Simulation summary

Within rev-vdW-DF2, a neutral Ge-on-In antisite in Sr5InGe2 in Fmmm (32-atom cell) is found to have a density of states within about 0.4 eV of the Fermi level of 0.717 states/eV per atom.

monoclinic TaNb₆C₃N₄ in Cm was studied in HSE06, where its density of states within about 0.4 eV of the Fermi level equals 0.381 states/eV per atom.

Within PBEsol, Hf2MoSi2 in P4/mbm is found to have a density of states within about 0.4 eV of the Fermi level of 0.359 states/eV per atom, a shear modulus (Hill average) of 120.4 GPa, a Young's modulus (Hill average) of 296.6 GPa, an elastic constant C11 of 338.3 GPa, an elastic constant C12 of 130.3 GPa and an elastic constant C13 of 113.8 GPa.

Within PBEsol, Ge substituting for Al in Y2CoAl in P4/mmm (1 in 8) is found to have a density of states within about 0.4 eV of the Fermi level of 0.589 states/eV per atom, a spin polarisation near the Fermi level of 1.38 %, a net spin moment of the cell of 5.104 μB and a largest spin moment on one atom of 0.952 μB.

Within r2SCAN, a neutral Ca vacancy in CaYPd4Ga2 in P-6m2 (32-atom cell) is found to have a density of states within about 0.4 eV of the Fermi level of 0.459 states/eV per atom.

Within r2SCAN, P substituting for C in Hf2CSb in R-3m (1 in 7) is found to have a density of states within about 0.4 eV of the Fermi level of 0.474 states/eV per atom.

Within TM, monoclinic TaNiAl₆ intermetallic in C2 is found to have a density of states within about 0.4 eV of the Fermi level of 0.343 states/eV per atom.

A15 Nb3Pt in Pm-3n was studied in PBEsol, where its density of states within about 0.4 eV of the Fermi level equals 1.098 states/eV per atom.

A neutral Ti vacancy (site 7 of 7) in Ti7VC2N6 in P1 (32-atom cell) was studied in HSE06, where its density of states within about 0.4 eV of the Fermi level equals 0.290 states/eV per atom.

Within HSE06, an As-on-S substitution (3-fold site) in rhombohedral iridium sulfide (Ir₃S₈) in R-3 (substitution level 1/24) (remark: doubtful: the cell isn't fully relaxed) is found to have a density of states within about 0.4 eV of the Fermi level of 0.059 states/eV per atom.

monoclinic As₄Te₃ in C2/m was studied in rev-vdW-DF2, where its density of states within about 0.4 eV of the Fermi level equals 0.199 states/eV per atom.

monoclinic tin iridium oxide (SnIr₂O₆) in C2/m was studied in r²SCAN+D3(BJ), where its density of states within about 0.4 eV of the Fermi level equals 0.551 states/eV per atom.

Within r2SCAN, a neutral In vacancy (12-fold site) in LaRuIn5 in P4/mmm (28-atom cell) is found to have a density of states within about 0.4 eV of the Fermi level of 0.547 states/eV per atom.

Within r2SCAN, orthorhombic Ba₃Os₂RuRh₃P₆ in F222 is found to have a density of states within about 0.4 eV of the Fermi level of 0.355 states/eV per atom and an energy of mixing from BaRuRhP2 and BaOsRhP2 in the I-4m2 structure of -1.791 meV/atom.

Within r2SCAN, Ta2Nb2Se3S3 in Pm is found to have a density of states within about 0.4 eV of the Fermi level of 0.430 states/eV per atom, a shear modulus (Hill average) of 47.09 GPa, a Young's modulus (Hill average) of 117.2 GPa, an energy of mixing from Nb4Se3S3 and Ta4Se3S3 in the Pm structure of -5.098 meV/atom, a Poisson's ratio (Hill average) of 0.244 and a longitudinal speed of sound in a polycrystal of 4.292 km/s.

Within r2SCAN, a Ti-on-Zr substitution (next to 4 Hf, 4 Zn and 4 Zr) in tetragonal HfZr₄Zn₃ intermetallic in P4/mmm (substitution level 1/16) is found to have a density of states within about 0.4 eV of the Fermi level of 0.761 states/eV per atom.

A Ta-on-Zr substitution in tetragonal Zr₂PdAl intermetallic in P4/mmm (substitution level 1/16) was studied in rev-vdW-DF2, where its density of states within about 0.4 eV of the Fermi level equals 0.738 states/eV per atom.

The neutral Sc vacancy (14-fold site) in orthorhombic Sc₂NiAl intermetallic in Pmm2 (supercell of 32 atoms) was studied in PBEsol, where its density of states within about 0.4 eV of the Fermi level equals 0.687 states/eV per atom.

orthorhombic Ba₃Pd₂Cd₂ intermetallic in Immm was studied in mTASK, where its density of states within about 0.4 eV of the Fermi level equals 0.487 states/eV per atom.

A neutral Li interstitial in Ni2PbPtO6 in R3 (40-atom cell) was studied in r2SCAN, where its density of states within about 0.4 eV of the Fermi level equals 0.194 states/eV per atom, its net spin moment of the cell equals 0.081 μB and its largest spin moment on one atom equals 1.604 μB.

Within r²SCAN+SOC, a Pb-on-As substitution (9-fold site) in hexagonal yttrium ruthenium arsenide (YRu₆As₄) in P-6m2 (substitution level 1/12) is found to have a density of states within about 0.4 eV of the Fermi level of 0.566 states/eV per atom.

A Sn-on-Si substitution in orthorhombic palladium silicide (Pd₄Si) in Fdd2 (substitution level 1/6) was studied in TM, where its density of states within about 0.4 eV of the Fermi level equals 0.490 states/eV per atom.

Within r2SCAN, hexagonal YRh₃Sn₂ intermetallic in P6mm is found to have a density of states within about 0.4 eV of the Fermi level of 0.313 states/eV per atom.

Within r2SCAN, the neutral Au vacancy (site 3 of 4) in tetragonal Au₉AgIn₂ intermetallic in P4/mmm (supercell of 24 atoms) is found to have a density of states within about 0.4 eV of the Fermi level of 0.297 states/eV per atom.

Within LDA, an Ag-on-Mg substitution in tetragonal MgSc₂Au intermetallic in P4/mmm (25% Ag doping) is found to have a density of states within about 0.4 eV of the Fermi level of 0.844 states/eV per atom.

A Pd-on-Mo substitution in Cr3Si-type Mo₃Pt (4.17% Pd doping) was studied in optPBE-vdW (remark: doubtful), where its density of states within about 0.4 eV of the Fermi level equals 0.953 states/eV per atom.

The neutral Hf vacancy (site 1 of 2) in rhombohedral scandium hafnium nitride (ScHf₄N₅) in R-3m (supercell of 30 atoms) was studied in r2SCAN, where its density of states within about 0.4 eV of the Fermi level equals 0.225 states/eV per atom.

Within HSE06, the neutral Si vacancy (site 2 of 4) in tetragonal niobium tungsten silicide (NbW₃Si₈) in P4/mmm (supercell of 48 atoms) is found to have a density of states within about 0.4 eV of the Fermi level of 0.221 states/eV per atom.

Within r²SCAN+D3(BJ)-ATM, Sr substituting for Ca in BaCaLa2Rh in P2/m (1 in 6) is found to have a density of states within about 0.4 eV of the Fermi level of 0.974 states/eV per atom.

A Pt-on-Au substitution (12-fold site) in tetragonal Au₆Ag intermetallic in P4/mmm (substitution level 1/24) was studied in optB86b-vdW, where its density of states within about 0.4 eV of the Fermi level equals 0.287 states/eV per atom.

An In-on-Mg substitution in tetragonal MgRh₂Al intermetallic in P4/mmm (substitution level 1/8) was studied in MS-B86bl, where its density of states within about 0.4 eV of the Fermi level equals 0.276 states/eV per atom.

tetragonal ordered Hf₀.₅Zr₀.₅Pt in P4mm was studied in OFR2, where its density of states within about 0.4 eV of the Fermi level equals 0.831 states/eV per atom.